DFT results

When K2RbIrH6 in #225 is calculated with r2SCAN, the mean electronic relative permittivity is 3.153, the long-wavelength refractive index (mean over directions) is 1.776 and the birefringence (extraordinary less ordinary index) is 0.000.
When GaAl4P2As3 in #119 (+1.5% uniaxial strain along [110]) is calculated with HSE06, the calculated smallest direct gap is 2.186 eV.
We ran LDA on Ba2RuInO6 in #225 (remark: not the ground state) and found that its net magnetic moment is 0.30 μB per atom.
We ran PBEsol on CsBrF2 in #58 (at 6 GPa) (remark: without LO-TO splitting) and found that its highest zone-center phonon frequency is 455 cm⁻¹.
We ran r2SCAN on Fr2CuAgS4 in Amm2 and found that its highest zone-centre vibration of the computed cell is 387.3 cm⁻¹.
We ran rVV10 on Hf3TiN4Br4 in #6 and found that its hole mass (harmonic mean over directions) is 0.906 m_e, its shear modulus (Hill average) is 23.44 GPa, its Young's modulus (Hill average) is 61.80 GPa, its highest zone-centre vibration of the computed cell is 685.7 cm⁻¹, its energy of mixing from TiNBr and HfNBr in the R-3m structure is 12.23 meV/atom and its Poisson's ratio (Hill average) is 0.319.
We ran r2SCAN on CdHg2BeS4 in #8 and found that its formation energy is -0.57 eV per atom.
We ran r2SCAN on Ta2WO8 in #8 and found that its formation energy is -2.79 eV per atom.
We ran r2SCAN on RbGaTe2 in #140 and found that its lowest optical phonon at the zone centre (negative if imaginary) is 51.15 cm⁻¹.
When GaAlB2N4 in R3m is calculated with MACE-MPA-0 (machine-learned potential), the bulk modulus is 253 GPa.
Experimentally, KZnF3 (Pm-3m) has a bulk modulus of 79.97 GPa (cubic perovskite, 295 K, adiabatic, from single-crystal elastic constants, ultrasonic pulse). We ran AFQMC on cubic KZnF3 and found that its bulk modulus is 73 GPa.
When BaCdF4 in #63 (on the lattice of BaMgF4) is calculated with HSE06+BSE, the binding energy of the lowest direct exciton is 0.835 eV and the refractive index at 589 nm with excitons is 1.673.
We ran SCAN on Hf2ThO3I6 in #8 (remark: doubtful: it includes the strain energy of another functional's geometry) and found that its energy of mixing from ThOI2 and HfOI2 in the R3m structure is 17.89 meV/atom.
We ran PBEsol on CdZnSi2As4 in I-4 and found that its volume is 22.5 Å³ per atom.
When Cu2GeS3 (high-temperature modification, F-43m) is measured, the thermal conductivity is 1.2 W/(m K) (sample with excess chalcogen). When Cu2GeS3 in #36 is calculated with r2SCAN, the lowest optical phonon at the zone centre (negative if imaginary) is 64.46 cm⁻¹, the mean lattice thermal conductivity at 300 K is 7.168 W/(m K) and the mean lattice thermal conductivity at 300 K with a single isotope of each element is 7.222 W/(m K).
When Na2InSbI6 in #146 is calculated with PBEsol (remark: doubtful), the mean electron effective mass is 0.69 electron masses.
When BAl4Sb5 in #8 is calculated with PBEsol, the mean electron effective mass is 0.28 electron masses.
We ran PBEsol on Cu2GaAlS2Se2 in C2 and found that its volume is 19.7 Å³ per atom.
When Ba2Sc2O5 in #123 is calculated with PBEsol, the lowest optical phonon at the zone centre (negative if imaginary) is 68.13 cm⁻¹, the mean electronic relative permittivity is 4.564 and the long-wavelength refractive index (mean over directions) is 2.136.
We ran PBEsol on In2Sc3P2N3 in #12 and found that its volume is 15.3 Å³ per atom.
We ran rVV10 on MgV2F6 in C2/m (remark: not the ground state; doubtful) and found that its hole mass (harmonic mean over directions) is 5.683 m_e.
When MgZn4Te2Se3 in #8 is calculated with PET-OMAD-S (machine-learned potential), the formation energy is -0.65 eV per atom.
When ZrRhPdAu in #47 is calculated with vdW-DF-cx, the calculated band gap is 0.00 eV.
As measured, unstrained MoN (phase not stated) has a band gap of 0 eV (a metal, no gap). When MoN in P63/mmc (+2.4% biaxial strain in the (10-10) plane) is calculated with LAK, the calculated band gap is 0.00 eV.